Simulation summary

PBEsol+D3(BJ) predicts that Ag1 La1 Li2 P2 (space group No. 164) (under uniaxial strain of -1.5% in the [0001] direction) has a volume of 16.6 Å3/atom.
LAK gives Cr1 W1 Zr4 (space group No. 123) (fixed Ta4WCr cell) (remark: doubtful) a magnetic moment of 0.16 μB per atom.
PBEsol+DMFT predicts that Li1 Pb1 Rh1 Ti1 (space group No. 216) has a maximum PM-phase persistent d-shell moment of 0.000 μ_B and a largest equal-time local magnetic moment of any d shell of 1.641 μ_B.
DFT-LDA gives Ga2 O5 Sr1 Zn1 (space group No. 5) a harmonic average of the effective mass of holes over crystal directions of 2.352 mₑ.
GGA-PBEsol gives PtTeO4 (space group I-4) a wavenumber of the lowest-lying optical phonon at the Brillouin zone centre (negative if imaginary) of 136.4 1/cm.
r2SCAN meta-GGA predicts that CaPtN (space group P42/mmc) has a mass density of 8.196 g cm⁻³, a mean nearest-neighbour distance of 2.123 Å, a unit cell dimension a of 3.781 Å, a cell parameter along the c axis of 7.062 Å and a mean distance between the platinum site and the 2 closest atoms of 1.891 Å.
HSE06 hybrid DFT predicts that In1 K1 O2 (space group No. 194) has a calculated Eg (direct) of 3.814 eV, a Hill-averaged shear modulus GH of 51.59 GPa, a Young's modulus E in the Hill approximation of 131.9 GPa, an elastic tensor component C11 of 198.6 GPa, an elastic tensor component C12 of 78.14 GPa and an elastic tensor component C13 of 43.23 GPa.
rVV10 predicts that Mg2 S2 Sc2 Se3 (space group No. 164) (fixed Mg2Ga2S2Se3 cell) has a wavenumber of the lowest-lying optical phonon at the Brillouin zone centre (negative if imaginary) of -34.30 1/cm.
GGA-PBEsol predicts that Ti2RuAl5 (space group Cmmm) has a wavenumber of the lowest-lying optical phonon at the Brillouin zone centre (negative if imaginary) of 114.1 1/cm.
r2SCAN meta-GGA predicts that Ge1 V5 (space group No. 65) has a density of electronic states g(E) within roughly 0.2 eV on either side of the Fermi level of 0.821 states/eV per atom.
r2SCAN meta-GGA gives Al2 C1 S1 (space group No. 115) a unit cell dimension a of 3.441 Å, a cell parameter along the c axis of 5.124 Å, a mass density of 2.684 g cm⁻³, a mean nearest-neighbour distance of 2.066 Å, a shortest bond length from S to its first coordination sphere of 2.346 Å and a longest center-to-vertex distance in the S coordination polyhedron of 2.346 Å.
HSE06 hybrid DFT predicts that CuNiSi4 (space group R-3m) has a calculated band gap of 0.00 eV.